Computed values

## SiGe7 in P-43m, +0.8% biaxial strain in the (111) plane
LDA results
energy relative to the unstrained cell: 1.590 meV/atom
mean in-plane stress, positive in tension: 1.458 GPa

## Co6NbTa in P4/mmm, under biaxial strain of +1.2% in the (100) plane
SevenNet-0 (machine-learned potential) results
energy relative to the unstrained cell: 1.892 meV/atom
mean in-plane stress, positive in tension: 1.997 GPa

## NiFeB2 in Pmn21, +4.5% [001]/[010] shear strain
PBE results
energy relative to the unstrained cell: 6.435 meV/atom
shear stress: 5.762 GPa

## Bi3Eu in P4/mmm, under biaxial strain of +1.5% in the (001) plane
r2SCAN results
remark: doubtful: the k-mesh, or the interpolation on it, may be too coarse
energy relative to the unstrained cell: 1.453 meV/atom
mean in-plane stress, positive in tension: 0.318 GPa

## Ba3Ti2SnO9 in Amm2, +2.4% uniaxial strain along [001], other dimensions held
PBE results
energy relative to the unstrained cell: 4.033 meV/atom
uniaxial stress, positive in tension: 4.110 GPa

## Pt2GeSi in Pmn21, under biaxial strain of +0.75% in the (010) plane
PBE results
energy relative to the unstrained cell: 0.951 meV/atom
mean in-plane stress, positive in tension: 1.420 GPa

## rock-salt stannous telluride, +2.25% biaxial strain in (0001), no Poisson relaxation
PBEsol results
energy relative to the unstrained cell: 9.647 meV/atom
mean in-plane stress, positive in tension: 2.133 GPa

## MgGeN2 in R3m, +0.75% biaxial strain in the (0001) plane
r2SCAN results
energy relative to the unstrained cell: 1.271 meV/atom
mean in-plane stress, positive in tension: 2.524 GPa

## manganese(IV) oxide in P42nm, under biaxial strain of -1.5% in the (001) plane
r2SCAN results
remark: doubtful
energy relative to the unstrained cell: 6.191 meV/atom

## MgZnO2 in Pmmn, +3.6% uniaxial strain along [001]
PET-OMAD-S (machine-learned potential) results
energy relative to the unstrained cell: 8.897 meV/atom
uniaxial stress, positive in tension: 7.948 GPa

## Ni3Sn2Bi2 in Cm, -2% uniaxial strain along [100]
SevenNet-0 (machine-learned potential) results
energy relative to the unstrained cell: 1.349 meV/atom
uniaxial stress, positive in tension: -1.109 GPa

## quartz-type germanium(IV) oxide, under biaxial strain of +3% in the (0001) plane
LAK results
energy relative to the unstrained cell: 4.153 meV/atom
mean in-plane stress, positive in tension: 2.050 GPa